{"formula": "Mn₂Cu₃In", "sg": "#36", "xc": "PBE", "average volume per atom [Å^3/atom]": 14.7}
{"formula": "PbSrZrSnO6", "sg": "P4/mmm", "xc": "SevenNet-0 (machine-learned potential)", "average volume per atom [Å^3/atom]": 14.4}
{"formula": "B₃N₂As", "sg": "#194", "xc": "MACE-MPA-0 (machine-learned potential)", "remark": "doubtful: it includes the strain energy of another functional's geometry", "formation energy from the elements [eV/atom]": 0.41}
{"formula": "ordered Rb₀.₅Li₀.₅TaO₃", "sg": "#25", "xc": "r²SCAN+rVV10", "remark": "doubtful", "orientationally averaged effective hole mass (harmonic average) [m_e]": 1.686}
{"formula": "HgZn₂S₃", "sg": "#156", "xc": "Stillinger-Weber (force field)", "remark": "without LO-TO splitting", "highest-frequency Γ mode without LO–TO splitting [cm-1]": 458}
{"formula": "Fe₇Ni", "sg": "#65", "xc": "PBE", "near-Fermi-level density of states (DOS, window half-width ≈ 0.2 eV) [states/eV per atom]": 0.999, "spin polarization ratio near the Fermi energy [%]": 13.40, "maximum atom-resolved spin moment [μB]": 2.485}
{"formula": "Sr₂ZrRuO₆", "sg": "#87", "case": "-1.5% biaxial strain in the (001) plane", "xc": "HSE06", "maximum atom-resolved spin moment [μB]": 1.556}
{"formula": "TiSiC₂", "sg": "#186", "xc": "PBEsol", "lowest Γ-point phonon frequency excluding acoustic modes (imaginary reported as negative) [cm-1]": 76.00}
{"formula": "PbCdGeS₄", "sg": "#82", "case": "-1.2% biaxial strain in the (001) plane", "xc": "PBE", "average volume per atom [Å^3/atom]": 29.6}
{"formula": "CuPt-ordered Ga2PAs", "sg": "R3m", "case": "-2% uniaxial strain along [11-20]", "xc": "GFN1-xTB (tight binding)", "average volume per atom [Å^3/atom]": 22.9}
{"formula": "Cd2SeTe", "sg": "P-4m2", "xc": "PBE", "average volume per atom [Å^3/atom]": 32.9}
{"formula": "L10 CoNi", "sg": "P4/mmm", "xc": "BLYP", "magnetic moment [μB per atom]": 1.14, "observed": "Co0.5Ni0.5 (alloy, Fm-3m): saturation moment per atom 1.14 μB"}
{"formula": "TaMo₃S₈", "sg": "#44", "case": "-1.5% biaxial strain in the (010) plane", "xc": "LDA", "near-Fermi-level density of states (DOS, window half-width ≈ 0.4 eV) [states/eV per atom]": 0.280}
{"formula": "MnCoPt₂", "sg": "#47", "case": "-1.2% uniaxial strain along [100]", "xc": "PBEsol", "magnetic moment [μB per atom]": 0.00}
{"formula": "spinel CdAl₂O₄", "xc": "CHGNet 0.3.0 (machine-learned potential)", "bulk modulus [GPa]": 171}
{"formula": "In2YAlN4", "sg": "P1", "xc": "PET-OMat-S+D3(BJ) (machine-learned potential)", "average volume per atom [Å^3/atom]": 14.7}
{"formula": "ordered PtGe₀.₁₂₅Si₀.₈₇₅", "sg": "#6", "xc": "PBE", "near-Fermi-level density of states (DOS, window half-width ≈ 0.4 eV) [states/eV per atom]": 0.249}
{"formula": "ordered Co₂Si₀.₇₅Ge₀.₂₅", "sg": "#6", "case": "spins ferromagnetic", "xc": "PBE", "magnetic moment [μB per atom]": 0.17}
{"formula": "PtPdSi", "sg": "#38", "xc": "PET-MAD-S 1.6 (machine-learned potential)", "average volume per atom [Å^3/atom]": 14.4}
{"formula": "cubic CdSe", "sg": "#216", "xc": "revPBE+D3(BJ)", "calculated lowest direct band-gap energy E_dir [eV]": 0.693, "observed": "band gap 1.7 eV (zincblende, 300 K)"}
{"formula": "AgCuCl₂", "sg": "#166", "case": "at 16 GPa", "xc": "PBE", "calculated lowest direct band-gap energy E_dir [eV]": 0.536}
{"formula": "CaPd₂P₂", "sg": "#139", "xc": "r²SCAN", "calculated bandgap [eV]": 0.00, "observed": "band gap 0 eV (ThCr2Si2 type, a metal, no gap)"}
{"formula": "Li₂SrSnS₄", "sg": "#121", "case": "+2.4% uniaxial strain along [100], other dimensions held", "xc": "PBEsol", "average nearest-neighbour interatomic distance [Å]": 2.507, "shortest Li–neighbor distance in the first coordination shell [Å]": 2.461, "longest Li–X distance (X = first-shell neighbor) [Å]": 2.504}
{"formula": "L12 HfIr₃", "xc": "r²SCAN", "lowest Γ-point phonon frequency excluding acoustic modes (imaginary reported as negative) [cm-1]": 133.3}
{"formula": "Cd₆S₅Se", "sg": "#156", "case": "+1.6% biaxial strain in the (10-10) plane", "xc": "HSE06@PBE", "calculated bandgap [eV]": 1.53}
{"formula": "In₃PSb₂", "sg": "#139", "xc": "PBE", "average volume per atom [Å^3/atom]": 26.6}
{"formula": "Al3PAs2", "sg": "P3m1", "xc": "PBEsol", "elastic modulus C13 [GPa]": 40.65, "elastic modulus C33 [GPa]": 149.3, "elastic modulus C44 [GPa]": 36.52}
{"formula": "O3-NaCrO₂", "sg": "#166", "case": "-2% uniaxial strain along [1-100]", "xc": "PBE", "remark": "not the ground state", "maximum atom-resolved spin moment [μB]": 2.700}
{"formula": "Ti₃VO₈", "sg": "#65", "case": "-2.4% biaxial strain in the (100) plane", "xc": "MACE-MPA-0 (machine-learned potential)", "strain energy Es [meV/atom]": 21.36, "mean in-plane normal stress in the tension-positive convention [GPa]": -14.08}
{"formula": "ordered CuAl₀.₅Ga₀.₅O₂", "sg": "#164", "case": "-3% biaxial strain in the (0001) plane, other dimensions held", "xc": "WC", "me* [m_e]": 0.54}
{"formula": "Ti2PtNiSi4", "sg": "Pm", "xc": "PBE", "near-Fermi-level density of states (DOS, window half-width ≈ 0.2 eV) [states/eV per atom]": 0.428}
{"formula": "W₂MoCrN₄", "sg": "#164", "xc": "PBEsol", "remark": "doubtful", "average volume per atom [Å^3/atom]": 9.5}